Simulation summary

amorphous SiO₂ terminated with free OH groups at 1.4 per nm², etch step (*O)2Si(OH)2 + H2O(g) → (*O)Si(OH)3 + *OH (H2O breaking the Si-O back bond; once the site has reacted with 1 H2O), Si site with initial Si-O bond lengths of 1.61, 1.62, 1.63 and 1.63 Å, cleavage of the 1.63 Å bond, 1.45 nm² surface cell by HSE06-D3(BJ)//r2SCAN+rVV10 with a CCSD(T) cluster correction (remark: r2SCAN+rVV10 missed its lab check on barriers; a higher saddle may lie on the way; one patch of a glass that a learned potential made; one site of one small amorphous model; the surface is metastable, as it has a lower form) → E(TS) − E(adsorbed reactants) 1.57 eV, transition-state energy relative to the separated reactants 0.99 eV, reverse barrier 1.14 eV